{"formula": "TiMo5IrAg", "sg": "Pmm2", "case": "Mg substituting for Ag, 1 in 4", "xc": "DFT-PBEsol", "energy of substitution [eV]": -0.26}
{"formula": "orthorhombic-II HfO₂", "xc": "DFT-HSE06", "theoretical largest spacing between adjacent energy levels near the Fermi level [eV]": 5.011, "theoretical ε(lowest unoccupied) − ε(highest occupied) [eV]": 5.011, "experiment": "HfO2 (monoclinic, P21/c): band gap 5.8 eV"}
{"formula": "Fe6PtPdNi2", "sg": "P4mm", "xc": "MACE-MPA-0 (machine-learned potential)", "enthalpy of formation [eV per atom]": -0.03}
{"formula": "La₃IrAu", "sg": "Cmcm", "xc": "DFT-r2SCAN", "length of lattice vector a [angstrom]": 4.204, "lattice constant b [angstrom]": 13.43, "c-axis lattice parameter [angstrom]": 10.77, "volumetric mass density [g cm⁻³]": 8.807, "⟨dNN⟩ [angstrom]": 2.916, "shortest interatomic distance [angstrom]": 2.864}
{"formula": "L12 Fe₃Pt", "case": "Sn on the Pt site, substituted fraction x = 1/8", "xc": "DFT-HSE06", "remark": "doubtful: the cells may be in different spin or electronic states, so their differences needn't come from the stated change", "electronic density of states near the Fermi level (within about 0.4 eV) [states/eV per atom]": 0.380, "spin polarization P close to the Fermi level [%]": -45.02, "total magnetic moment per cell [μB]": 77.04, "largest local magnetic moment (spin contribution) [μB]": 3.318}
{"formula": "WCr₄", "sg": "I4/m", "case": "(110) slab, 9.2 Å thick layer", "xc": "DFT-PBEsol", "specific surface energy [J m-2]": 3.72}
{"formula": "thoreaulite (Ta₂SnO₆)", "case": "Fe on the Sn site, substituted fraction x = 1/4", "xc": "DFT-HSE06", "theoretical largest spacing between adjacent energy levels near the Fermi level [eV]": 3.125, "theoretical ε(lowest unoccupied) − ε(highest occupied) [eV]": 3.125, "total magnetic moment per cell [μB]": 4, "largest local magnetic moment (spin contribution) [μB]": 3.496}
{"formula": "Sc₆Au₅Ga", "sg": "Cmmm", "case": "(010) slab, 21.4 Å thick layer", "xc": "HISS", "remark": "doubtful: it includes the strain energy of another functional's geometry", "specific surface energy [J m-2]": 1.24}
{"formula": "Ba2SiO4", "sg": "P21/m", "case": "(010) surface, 5.7 Å film", "xc": "HSE12s", "remark": "doubtful: it includes the strain energy of another functional's geometry", "specific surface energy [J m-2]": 0.53}
{"formula": "MnFeAs", "sg": "P6̄2m", "case": "P on the As site (next to 6 Fe and 3 Mn), substituted fraction x = 1/9", "xc": "DFT-PBEsol", "energy of substitution [eV]": -1.67}
{"formula": "Zr2TiAl3", "sg": "P63/mmc", "case": "(10-10) surface, 14.0 Å film", "xc": "PET-MAD-S 1.6 (machine-learned potential)", "specific surface energy [J m-2]": 1.80}
{"formula": "ZrNiCuAl", "sg": "P6̄m2", "case": "(112̄0) slab, 4.1 Å thick layer", "xc": "DFT-PBEsol", "electronic density of states near the Fermi level (within about 0.2 eV) [states/eV per atom]": 0.750}
{"formula": "Ba6HfO8", "sg": "Fm-3m", "case": "neutral Ba interstitial, 30-atom cell", "xc": "DFT-PBEsol", "remark": "doubtful: the moment doesn't fit the electron count, so bands are partly filled on this k-mesh", "total magnetic moment per cell [μB]": 1.555, "largest local magnetic moment (spin contribution) [μB]": 0.124}
{"formula": "TaVIr2Ge2", "sg": "Pm", "case": "neutral Ir-on-Ta antisite (site 2 of 4), 48-atom cell, from the pure elements", "xc": "r2SCAN+D3(BJ)-ATM", "remark": "doubtful: it includes the strain energy of another functional's geometry", "formation energy E_f [eV]": 2.80}
{"formula": "HfZr₄Zn", "sg": "P4/mmm", "case": "(101) slab, 12.2 Å thick layer", "xc": "SOGGA", "WF [eV]": 3.39}
{"formula": "Rb2HgO2", "sg": "I4/mmm", "case": "(110) surface, 8.7 Å film", "xc": "DFT-r2SCAN", "specific surface energy [J m-2]": 0.20}
{"formula": "CsAuCdSe₂", "sg": "C2/m", "case": "neutral antisite Cd on the Au sublattice, 30-atom cell, μi = μi(pure element)", "xc": "MACE-MPA-0 (machine-learned potential)", "formation energy E_f [eV]": 0.16}
{"formula": "AuCu2InSn4", "sg": "P-3m1", "case": "Pd substituting for Cu, 1 in 8", "xc": "DFT-PBEsol", "electronic density of states near the Fermi level (within about 0.4 eV) [states/eV per atom]": 0.420}
{"formula": "PtAuCuIn", "sg": "I4̄m2", "case": "Fe on the Pt site, substituted fraction x = 1/8", "xc": "DFT-PBEsol", "remark": "doubtful", "total magnetic moment per cell [μB]": 2.194}
{"formula": "Li₁₂BiSb₃", "sg": "Imm2", "xc": "DFT-PBEsol", "volumetric mass density [g cm⁻³]": 3.487, "⟨dNN⟩ [angstrom]": 2.692, "length of lattice vector a [angstrom]": 4.667, "lattice constant b [angstrom]": 16.60, "c-axis lattice parameter [angstrom]": 8.083, "mean bond length at the Bi site for 11-fold coordination [angstrom]": 2.907}
{"formula": "Ta₂Ru", "sg": "Cmcm", "case": "neutral vacancy on the Ru sublattice, 36 atoms/cell", "xc": "r2SCAN+SOC", "electronic density of states near the Fermi level (within about 0.4 eV) [states/eV per atom]": 0.652}
{"formula": "Hf₃S₅Te", "sg": "P31m", "case": "neutral interstitial F atom, 27-atom cell, μi = μi(pure element)", "xc": "DFT (LDA)", "remark": "doubtful: it includes the strain energy of another functional's geometry", "formation energy E_f [eV]": -2.46}
{"formula": "WCo2Al", "sg": "P4/mmm", "case": "(110) surface, 5.7 Å film", "xc": "DFT (LDA)", "electronic density of states near the Fermi level (within about 0.2 eV) [states/eV per atom]": 0.925}
{"formula": "MoFeRhNi", "sg": "I-4m2", "case": "(100) surface, 5.5 Å film", "xc": "DFT-r2SCAN", "theoretical VBM–CBM gap [eV]": 0.00}